According to PBEsol, with the gap widened to HSE06's, TlSbO₃ in R-3, #148 has a high-frequency dielectric constant with the band gap corrected to the HSE06 value of 4.1 and a static dielectric constant ε_0 with a scissor correction to the HSE06 gap of 10.8. At the PBEsol, with the gap widened to HSE06's level, AlSe in P6₃/mmc, #194 shows a high-frequency dielectric constant with the band gap corrected to the HSE06 value of 6.1 and a static dielectric constant ε_0 with a scissor correction to the HSE06 gap of 7.8. At the PBEsol, with the gap widened to HSE06's level, CaIr₂P₂ in P3₂21, #154 shows a high-frequency dielectric constant with the band gap corrected to the HSE06 value of 27.4 and a static dielectric constant ε_0 with a scissor correction to the HSE06 gap of 44.7. At the PBEsol, with the gap widened to HSE06's level, BaCdS₂ in Pnma, #62 shows a high-frequency dielectric constant with the band gap corrected to the HSE06 value of 5.4 and a static dielectric constant ε_0 with a scissor correction to the HSE06 gap of 65.6.